First-principles data

compound; symmetry; system; functional; remark; result
OH-terminated amorphous InGaZnO4 (6.9 OH nm⁻²); -; C atom (bonded to H and 2 C, and to Ga of the surface) of intact adsorbed InCp, surface coverage 0.86 nm⁻²; r²SCAN ΔSCF on r²SCAN+rVV10 geometries; "not checked against measurements; one small patch, and a learned potential made the glass; the surface is metastable, as it has a lower form; partly dissociated, with a bond stretched by over 18%"; "core-level C 1s binding-energy shift (relative to C bonded to H, 2 C and In in gaseous InCp) -1.26 eV; initial-state part of the C 1s shift (relative to C bonded to H, 2 C and In in gaseous InCp) -0.06 eV; final-state (screening) part of the C 1s shift (relative to C bonded to H, 2 C and In in gaseous InCp) -1.20 eV"
Si-H scission by HF (aq., SiH(GeH3)F-H cluster for SiGe); -; with 3 extra explicit water molecules and 1 M etchant, via an associative route; ωB97M-V/SMD//B3LYP-D4; this method missed its lab check; "electronic energy ΔE of the prereaction complex referenced to the free reactants -22.7 kJ/mol; electronic energy of the Si–F bond-forming first transition state with respect to the separated reactants -20.1 kJ/mol; ΔE_elec of the intermediate (adduct) vs. separated reactants -29.3 kJ/mol; relative electronic energy of TS2 (Si–H scission with H transfer, separated reactants = 0) 20.9 kJ/mol; ΔEel(separated reactants → product complex) -97.5 kJ/mol"
Si (Fd-3m) with N on 0.781% of the Si sites (3.9×10²⁰ cm⁻³); -; periodic array of neutral dopants, at the undoped r2SCAN lattice, site symmetry 3m, no spin-orbit coupling; LAK on r²SCAN geometries; "not checked against measurements; another form is close in energy, and other methods may prefer it"; "calculated mean energy of the majority-spin in-gap impurity band above the valence band maximum 0.06 eV; calculated lower edge of the spin-up (majority) impurity band in the bandgap relative to EV 0.02 eV; calculated height of the majority-spin in-gap dopant band top above the VB edge 0.10 eV; occupancy of the majority-spin in-gap impurity band 100 %; weight of the majority-spin in-gap impurity states on the N site 11 %; combined contribution of the sites adjacent to the N dopant to the spin-majority defect band in the gap 35 %"
C-doped Si3Ge (P-4m2, 3.12% of Ge sites substituted, 3.8×10²⁰ cm⁻³); -; ordered alloy, neutral dopants in a periodic supercell, undoped r2SCAN lattice parameters, without SOC; TASK on r²SCAN geometries; not checked against measurements; number of free carriers per dopant atom in the host bands 0.00
tetragonal P42/nmc HfO2 with La substituting 6.25% of the cation sites and charge-compensating vacancies on 1.56% of the O sites; -; on a (111) polar-phase template at +1% epitaxial strain, in its own energetically favored orientation, one Hf30La2O63 quasirandom configuration; DFT (PBEsol); "not checked against measurements; the tetragonal cell is distorted, and is tetragonal only on average"; ⟨ε∞⟩ 5.10
gas-phase dissociative electron attachment e⁻ + BH2(iPr) → BH(iPr) + H⁻; -; -; B2GP-PLYP-D3(BJ)//ωB97X-D3(BJ); not checked against measurements; thermochemical threshold at 0 K 3.85 eV
gaseous C4F10; -; name: decafluorobutane; r²SCAN-D4//ωB97X-D3(BJ); this method's mean absolute error is over its lab check's limit; vertical ionization energy 11.99 eV
bare alpha-Al2O3 (0001); -; Zr atom (bonded to 4 N, and to 3 O of the surface) of intact adsorbed Zr(NMe2)4, surface coverage 0.73 nm⁻²; PBEsol ΔSCF on r²SCAN+rVV10 geometries; "not checked against measurements; less sure for a transition metal in a compound"; core-level Zr 3d5/2 binding-energy shift (relative to Zr bonded to 4 N in gaseous Zr(NMe2)4) 1.69 eV
amorphous In-Zn-O with In:Zn = 5:1; -; "In atom (neighbours O at 2.07, 2.10, 2.11, 2.23 and 2.36 Å; nearest metal In at 3.10 Å; 1.95 Å from the defect) at an O vacancy (charge +2; the missing O was bonded to 2 In and 1 Zn; nearest metals In at 1.9 Å, Zn at 2.0 Å, In at 2.2 Å, In at 3.0 Å and In at 3.2 Å)"; LAK on r²SCAN geometries; "such values missed their lab check, which had only other elements; a learned potential made the glass; the structure isn't a minimum in HSE06; the sign means little, as η is near 1"; "C_Q (e²qQ/h) of ¹¹⁵In 277 MHz; quadrupolar asymmetry 0.98"
aluminum substituting for indium near the interface of amorphous HfO2 on amorphous In3GaZn2O8; -; z = 3.3 Å into amorphous In3GaZn2O8, with z = 0 at interface 1; DFT (r2SCAN); "one site in one model; a metastable level in HSE06; the glass itself may hold the carrier; includes a wider rearrangement of the stack; the same calculation in HSE06 missed its lab check"; trap energy ET − EV for the +2/+1 transition, with respect to the a-In3GaZn2O8 valence band 0.20 eV
first intermediate in the aqueous cleavage of the Si-Si bond of SiF-Si across the dimer of a nine-atom cage cut from Si(100) and capped with H (a cluster model of silicon) by HF; -; "3 further explicit waters, etchant at 1 mol/L, associative path; at this point: adduct"; B3LYP-D4/C-PCM; -; Si–Si distance to the leaving group 2.382 Å
a free neutral Pd atom; -; lowest spin-unrestricted state found; scalar-relativistic Hartree-Fock; -; net number of unpaired spins 2
In4LaNi; Cmcm; r²SCAN geometry, a < c < b setting; r²SCAN with spin–orbit coupling + Boltzmann transport with a constant mean free path; "the same calculation in r2SCAN missed its lab check; a component's sign depends on the scattering that is assumed"; "ordinary Hall coefficient R0 at 295 K in a weak field parallel to a (negative for electron-like carriers) -0.984 ×10⁻¹⁰ m³/C; ordinary low-field Hall coefficient RH for B ∥ b at 295 K (negative for electrons) 3.65 ×10⁻¹⁰ m³/C; low-field ordinary RH (295 K, H ∥ c) 4.12 ×10⁻¹⁰ m³/C; orientationally averaged weak-field ordinary Hall coefficient at 295 K 2.26 ×10⁻¹⁰ m³/C"
metallic rhodium (Rh); Fm-3m; constant hydrostatic P = −2 GPa, tension ∥ [100], other σij relaxed, σ and ε referenced to the state under P alone; DFT (r2SCAN); run without spin, though a magnetic state lies lower at the highest stress; "strain perpendicular to both the pulling direction and [010] at 1% axial extension -0.3 %; strain perpendicular to both the pulling direction and [010] at 2.5% axial extension -0.7 %; strain perpendicular to both the pulling direction and [010] at 5% axial extension -1.3 %; strain perpendicular to both the pulling direction and [010] at 7.5% axial extension -1.9 %; strain perpendicular to both the pulling direction and [010] at 10% axial extension -2.4 %"
zinc(II) oxide (ZnO); -; Zn_i-N_O, charge +2, spin 1/2, about C1 symmetry, nucleus: Zn with 3 O at 1.95 to 1.97 Å and 1 N at 2.09 Å, 2.09 Å from the atom with the most spin; PBEsol on HSE06 geometries; -; "eQV_zz/h (⁶⁷Zn) 12.8 MHz; ∫(ρ↑ − ρ↓) dV over the atom's Voronoi cell 0.042 electrons"
slab model of the monoclinic ZrO2 (111) surface (P21/c, free-standing, 5 cation layers); -; HCl coverage of 1 per 49 Å² on each side; PBEsol on r²SCAN+rVV10 geometries; "not checked against measurements; sensitive to the arrangement of H"; absolute difference in E_vac between the top and bottom surfaces 0.00 eV
alpha-quartz silicon dioxide; P3221; Zn_Si, spin state with total moment 0 μB for defect charge 0 and 1 μB for defect charge -1; hybrid DFT (HSE06); "a lower electronic state was found; one vibration describes it poorly; such values missed their lab check"; "Huang–Rhys factor for lattice relaxation after the charge-state change -1 → 0, evaluated in charge state 0 36; ħΩ (charge 0, 0/-1 configuration coordinate) 43 meV; Huang–Rhys factor for lattice relaxation after the charge-state change 0 → -1, evaluated in charge state -1 260; ħΩ (charge -1, 0/-1 configuration coordinate) 19 meV"
gaseous BMe3(OH2); -; name: aquatrimethylboron; ωB97M-V//ωB97X-D3(BJ); not checked against measurements; "vertical ionization energy 10.10 eV; IP_ad 8.66 eV"
Ca-substituted polar orthorhombic Hf0.5Zr0.5O2 with Ca on 3.12% of cation sites and 1.56% of the O sites vacant to compensate it; -; stress-free, single Zr16Hf15CaO63 special quasirandom structure, collective polarization reversal through the Pbcm intermediate with oxygen crossing the cation planes; DFT (LDA); not checked against measurements; "ferroelectric switching barrier 149.7 meV per formula unit; relative energy of the reversed state (initial state = 0, dopants not redistributed) 0.6 meV per formula unit; half of the polarisation reversal 2P_s along the c-axis 65.8 μC cm⁻²"
[Ti(C6H6NO6)(OH)(H2O)] (solvent: water); -; "distorted octahedral, singlet, ligand bound by 1 amine N and 3 carboxyl O; ligand, in any protonation state: nitrilotriacetate"; B3LYP-D4/C-PCM with no outer waters; -; "O–H distance for the bond involving the most positive hydrogen atom 0.972 Å; zero-point energy 445.2 kJ/mol; titanium coordination number (CN) 6"
interstitial H in amorphous In-Ga-Zn oxide (In:Ga:Zn = 4:2:3); -; charge -1, as a hydroxyl whose O is bonded to In at 2.19 Å, In at 2.19 Å, with the next O 1.93 Å from H; DFT (r2SCAN); "a learned potential made the glass; this method's wavenumbers just missed their lab check"; "calculated harmonic O-H stretch frequency 3520 cm^-1; oxygen–hydrogen bond length 0.975 Å; Bader charge of H 0.57 e"
a bilayer of H-WSTe (Te-W-S from the bottom) on WSe2 midway between AbA BaB and AbA CbC stacking; -; sites lettered from the bottom, anions in capitals, strained to a common lattice; rev-vdW-DF2 in Quantum ESPRESSO on VASP's geometries; "not checked against measurements; sensitive to the choice of valence shells"; relative energy with respect to AbA BaB stacking 29.21 meV per unit cell
atomic Cl adsorbate/Ni(111) system; -; -; rev-vdW-DF2; this method missed its lab check on binding energies; "G_ads (harmonic), 10 Pa, 200 °C -2.64 eV; G_ads (harmonic), 10 Pa, 300 °C -2.44 eV; G_ads (harmonic), 10 Pa, 400 °C -2.23 eV"
gas-phase reaction Ir(cod)Cp → Ir(cod) + Cp; -; cod: 1,5-cyclooctadiene; r²SCAN+rVV10//PBE0-D3(BJ); not checked against measurements; molar reaction enthalpy at 298 K 455.0 kJ/mol
cubic Laves phase Al2La; Fd-3m; -; r²SCAN with spin–orbit coupling + Boltzmann transport; "the same calculation in r2SCAN missed its lab check; the mean free path is too short for Boltzmann transport to be reliable"; "electron mean free path λ at 295 K, from the ρλ product and the phonon-limited resistivity 3.18 nm; current-weighted electron mean free path at 295 K 3.84 nm"
a-Si3N4 with 4.3 NH2/nm² and 4.3 NH/nm²; -; reaction N-H* + SiMe2Cl2 → N-SiMe2Cl* + HCl (SiMe2Cl2 = dichlorodimethylsilane), supercell area of 1.16 nm²; rev-vdW-DF2//r²SCAN+rVV10; "not checked against measurements; its edge-sharing tetrahedra may be unusually reactive; one patch of a glass that a learned potential made; other bonds change too; the adsorbed by-product has given its proton to another atom; the slab has a lower form"; "reaction energy to the adsorbed products, relative to the separated reactants -1.14 eV; energy of desorption of the volatile product 0.95 eV"
one Sc atom on free-standing monolayer 1H-WSe2 with one W vacancy; -; where it lands from below; r²SCAN+rVV10; this method missed its lab check; h above the central plane of the sheet -2.65 Å
amorphous MoO3, OH coverage 4.1 nm⁻² (native MoOx model); -; reaction OH* + H2 → H* + H2O, supercell area of 1.46 nm²; optB88-vdW//r²SCAN+rVV10; "r2SCAN+rVV10 missed its lab check on barriers; a higher saddle may lie on the way; a lower path may exist; one patch of a glass that a learned potential made"; "activation energy Ea referenced to the adsorbed state 1.36 eV; ETS relative to the separated reactants 1.22 eV"
reaction Mo(C6H6)* → Mo(cyclo[CCHCHCHCHCH])* + H* on Si-terminated Mo3Si(110); -; -; r²SCAN+rVV10//rev-vdW-DF2; this method puts whole depositions too far uphill; reaction energy with each species adsorbed separately 0.52 eV
otherwise H-passivated Si(001)-2×1 surface with rebonded SB steps; -; reaction SiH4(g) → SiH3* + H* (dissociative adsorption) at two neighbouring rebonded atoms at a step's foot (bare Si and bare Si), surface supercell of 4.73 nm²; transition-state theory on RPBE//r²SCAN+rVV10; r2SCAN+rVV10 missed its lab check on barriers; "log10 of the rate in s⁻¹ per unoccupied site for gas-phase reactant at 1 Torr crossing the barrier at 400 °C 3.0; log10 of the rate in s⁻¹ per unoccupied site for gas-phase reactant at 1 Torr crossing the barrier at 600 °C 3.3; log10 of the rate in s⁻¹ per unoccupied site for gas-phase reactant at 1 Torr crossing the barrier at 800 °C 3.5; log10 of the rate in s⁻¹ per unoccupied site for gas-phase reactant at 1 Torr crossing the barrier at 1000 °C 3.7"
a single Cu adatom at a B step (with a triangular microfacet), with Ge in every second site of its edge, of Cu(111); -; -; transition-state theory on r²SCAN+rVV10; "this method missed its lab check on barriers; the added element's arrangement is assumed; the prefactor is assumed, and may be tenfold off; only a scale, as the barrier is under 3 kT"; "per-path rate constant for interlayer exchange down the step at 25 °C 2.4e+11 s⁻¹; per-path rate constant for interlayer exchange down the step at 100 °C 3.8e+11 s⁻¹; per-path rate constant for interlayer exchange down the step at 250 °C 6.2e+11 s⁻¹; per-path rate constant for interlayer exchange down the step at 400 °C 8.2e+11 s⁻¹"
aqueous ligand substitution [FeCl2(H2O)4] + Cl⁻ → [FeCl3(H2O)3]⁻ + H2O; -; -; ωB97M-V/SMD//B3LYP-D4 with 12 explicit outer waters; "this method missed its lab check; the method's mean absolute error on like measurements is 1.8 log units"; "base-10 logarithm of the binding constant K at 25 °C -1.9; ΔG°_rxn(25 °C) 10.7 kJ/mol"